α-cristobalite SiO2 cut along the (101) plane and hydroxylated to 4.9 Q³ Si–OH groups per nm², etch step (*O)3SiF + HF(g) + iPrOH(g) → (*O)2SiF2 + *OH + CH3(CH(CH3)(OH))(g) (HF breaking the Si-O back bond, with iPrOH as the proton's relay), simulation box with 1.63 nm² in-plane area / r²SCAN+rVV10 / length of the newly formed Si–F bond in the product: 1.58 Å / length of the newly formed O–H bond in the product: 0.96 Å